DFT results

[r²SCAN+rVV10] Ag(111) bonded to Y2SiO5(−111) (X2 oxyorthosilicate structure): interfacial separation = 2.18 Å
[DFT-r2SCAN] amorphous SiO2/HfO2 interface modified by an oxide layer of 50 at.% Cs and 50 at.% V on a cation basis (remark: a learned potential made the glass): gate threshold voltage shift = -1.32 V, thickness added by the inserted layer = 3.79 Å, energy per cation with respect to the bulk crystalline oxide = -1.51 eV
[r²SCAN+rVV10] orthorhombic Co2Si(001)/hexagonal AlN(11-20) interface (remark: this method failed a lab check: work of separation): interfacial work of separation = 2.18 J m-2
[r²SCAN+rVV10] Pnma LaRhO3(001) on P42/mnm SnO2(100): interfacial work of separation = 2.77 J m-2, shortest interatomic distance across the interface = 1.98 Å, interface dipole = -2.31 eV
[r²SCAN+rVV10] cubic HoTl(110)/W(100) [Im-3m] interface, fit 4: interfacial work of separation = 3.92 J m-2, shortest interatomic distance across the interface = 2.93 Å, interfacial contact potential = -0.551 eV
[r²SCAN+rVV10 with HSE06 band edges] P42/mnm RuIn3(100) on P42/nmc HfO2(001), fit 2: barrier height for holes going from RuIn3 to HfO2 = 4.78 eV, barrier height for electrons going from HfO2 to RuIn3 = -0.969 eV
[r²SCAN+rVV10] Al3Sc(111) on LaOBr(001) (matlockite structure) (remark: this method failed a lab check: a work of adhesion's change between two substrates): interfacial work of separation = 0.280 J m-2, adhesion energy W_ad (capped at twice the metal's surface energy) = 0.284 J m-2, Young's contact angle = 144 °
[r²SCAN+rVV10 with HSE06 band edges] F-43m CdTe(110) on P-3m1 SnSe2(0001): barrier height for holes going from CdTe to SnSe2 = 0.828 eV, barrier height for electrons going from SnSe2 to CdTe = 0.851 eV
[r²SCAN+rVV10] I-42d AgInTe2(110) on Pm-3m CsHgF3(110): interfacial work of separation = 0.968 J m-2, shortest interatomic distance across the interface = 2.07 Å, interface dipole = -0.210 eV
[r²SCAN+rVV10] tetragonal ZnGa2S4(100)/hexagonal GaN(11-20) interface: interfacial work of separation = 0.612 J m-2, shortest interatomic distance across the interface = 2.02 Å, interface dipole = 1.35 eV
[DFT-r2SCAN] NbB2 on a GaP(100) substrate: interface energy = 1.03 J m-2
[DFT-HSE06] rock-salt magnesium selenide: computed bandgap energy = 2.6 eV; vs measured: MgSe (zincblende, F-43m): band gap 4.0 eV
[r²SCAN with HSE06 band edges] Ta on a Ga2AsSb(001) substrate (remark: this method failed a lab check: a barrier's change between two contacts on one III–V crystal; this method failed a lab check: a barrier's change between two nitrides or other such compounds on Si or Ge): barrier height Φ_Bn = 0.225 eV, barrier height Φ_Bp = 0.187 eV
[DFT-r2SCAN] RbScO2 (rubidium scandium oxide) (P6_3/mmc): modulus of rigidity = 63 GPa, elastic modulus = 158 GPa
[r²SCAN+rVV10] orthorhombic RuSb2(010)/cubic InP(110) interface: interfacial work of separation = 1.29 J m-2, shortest interatomic distance across the interface = 2.48 Å, interface dipole = -0.0664 eV
[r²SCAN+rVV10] cubic HoAs(100)/tetragonal Ba2ZnN2(001) interface, fit 2: shortest interatomic distance across the interface = 3.44 Å, interface dipole = 2.37 eV
[r²SCAN+rVV10] Pm-3m TmTl(110) on P4mm PbTiO3(100): shortest interatomic distance across the interface = 2.23 Å, interface dipole = 0.479 eV
[r²SCAN+rVV10] cubic InAs(110)/cubic Li2Se(110) interface: interfacial work of separation = 1.00 J m-2, shortest interatomic distance across the interface = 2.55 Å, interface dipole = 0.845 eV
[r²SCAN+rVV10] cubic RbAu(100)/trigonal Te(10-10) interface: interfacial work of separation = 0.676 J m-2, shortest interatomic distance across the interface = 2.57 Å, interface dipole = -0.603 eV
[DFT-r2SCAN] solid solution of silver in aluminum at a temperature of 450 K: grain boundary segregation free energy = -0.223 eV, segregation energy at the most favourable site = -0.273 eV, solute misfit volume = 1.89 Å³
[DFT-r2SCAN] ordered Hf0.75Ti0.25O2 (P-1): magnetic moment = 0.0 μB/atom
[r²SCAN+rVV10] P63/mcm Nb5N6(10-10) on I4/mcm Hf2Si(101): interfacial work of separation = 3.81 J m-2, shortest interatomic distance across the interface = 2.11 Å, interfacial contact potential = 0.0799 eV
[r²SCAN+rVV10 with HSE06 band edges] 4H SiC(11-20) on P3221 SiO2(10-10): barrier height for holes going from SiC to SiO2 = 2.80 eV, barrier height for electrons going from SiO2 to SiC = -1.92 eV
[r²SCAN+rVV10] monoclinic Pt6Si5(001)/rhombohedral PtCoO2(11-20) interface, fit 3: interfacial work of separation = 2.98 J m-2, shortest interatomic distance across the interface = 1.72 Å, interfacial contact potential = -0.0583 eV